Within DFT-r2SCAN, NiAl3 (Cmcm, #63) is found to have an imaginary dielectric function ε2 (interband only) at 3 eV of 20 and an imaginary dielectric function ε2 (interband only) at 5 eV of 7.3. ordered BaMg1.5Zn0.5 (R-3m, #166) was studied in DFT-r2SCAN, where its imaginary dielectric function ε2 (interband only) at 3 eV equals 8.1 and its imaginary dielectric function ε2 (interband only) at 5 eV equals 2.7. Within DFT-r2SCAN, LaPdAg2In4 (R-3m) is found to have an imaginary dielectric function ε2 (interband only) at 3 eV of 14 and an imaginary dielectric function ε2 (interband only) at 5 eV of 5.6. La4Pd12Au (Im-3m, #229) was studied in DFT-r2SCAN, where its imaginary dielectric function ε2 (interband only) at 0.5 eV equals 18, its imaginary dielectric function ε2 (interband only) at 0.75 eV equals 16, its imaginary dielectric function ε2 (interband only) at 1 eV equals 15, its imaginary dielectric function ε2 (interband only) at 1.25 eV equals 16, its imaginary dielectric function ε2 (interband only) at 1.5 eV equals 19 and its imaginary dielectric function ε2 (interband only) at 2 eV equals 16.